Calculated properties

crystal, symmetry, case, functional, remark, result
cubic Pd₃In₇, "Im3̄m, cubic", "+2.4% [001] uniaxial strain, lateral dimensions fixed", GGA-PBEsol, -, strain-induced change in total energy 5.208 meV atom⁻¹; stress along the uniaxial loading direction (positive for tension) 3.330 GPa
tetragonal Cs₂AgAuCl₆, "I4/mmm, tetragonal", -, LDA, doubtful: the gap is so narrow that the bands may be crossed or inverted, computed bandgap 0.02 eV
triclinic Ni₂Pd₂Au₃In₂, "P1, triclinic", Cm-ordered, r²SCAN, -, unit-cell parameter a 4.059 Å; unit-cell edge length b 4.744 Å; lattice parameter c 8.457 Å; crystal density 13.37 g cm⁻³; average nearest-neighbor distance 2.745 Å
tetragonal Na₂La₂SbCl₅, "I4/mmm, tetragonal", -, PBEsol+D3(BJ), -, computed bandgap 0.00 eV
trigonal SrVAsO₆, "P312, trigonal", -, LC-ωPBE, -, computed bandgap 8.54 eV
tetragonal CrNi₆Sb, "P4/mmm, tetragonal", -, r²SCAN, -, average DOS within approximately ±0.2 eV of the Fermi level 0.905 states/eV per atom; near-EF spin polarization 36.68 %; maximum atom-resolved spin moment 2.598 Bohr magnetons
orthorhombic Zr₂CoNi₃Ge₃, "Amm2, orthorhombic", "ε_biax = +2% in the (001) plane, all other strains zero", r²SCAN, -, average DOS within approximately ±0.2 eV of the Fermi level 0.671 states/eV per atom; strain-induced change in total energy 14.23 meV atom⁻¹; ⟨σ∥⟩ (tension positive) 7.586 GPa
orthorhombic Pd₇PbSb₂, "Fmmm, orthorhombic", in the Pd₇PbAs₂ lattice, r²SCAN+SOC, doubtful, average DOS within approximately ±0.2 eV of the Fermi level 0.394 states/eV per atom
Ti5W3C2N2, C2, -, HSE, -, computed bandgap 0.00 eV
YBiO2Te, P21/m, -, HSE, -, computed lowest direct band-gap energy E_dir 2.551 eV; median optical transition energy 4.863 eV
monoclinic GeF₄, "C2/c, monoclinic", -, r²SCAN+D3(BJ), -, CBM effective mass 0.70 m_0
cubic Ag₂HfTeO₆, "Fm3̄m, cubic", -, GW (G0W0 from HSE06), -, computed bandgap 3.63 eV
monoclinic Cd₅HgS₃Te₃, "Cm, monoclinic", under biaxial strain of -1.6% in the (001) plane, PET-MAD-S 1.6 (machine-learned potential), -, strain-induced change in total energy 3.041 meV atom⁻¹; ⟨σ∥⟩ (tension positive) -0.997 GPa
monoclinic Fe₂Pt₃Cu₂, "C2/m, monoclinic", -, HSE, -, total magnetic moment per atom 1.08 μB per atom
monoclinic BiS₂, "C2/m, monoclinic", uniaxially strained by -0.8% along [001], r²SCAN+D3(BJ), doubtful, directional harmonic mean hole mass ⟨1/mh*⟩⁻¹ 0.323 m_0
trigonal HfSi₂C₃, "P3m1, trigonal", at 6 GPa, HSE, -, computed bandgap 1.75 eV